| Compound | System | Method | Remark | Moment on the Mn solute atom [μB] |
|---|---|---|---|---|
| Mn at the (101̄2)[12̄10] symmetric tilt grain boundary in hcp Ru | replacing Ru, 1.46 solute atoms per nm² | LDA | the functionals differ on the solute's moment | 0.00 |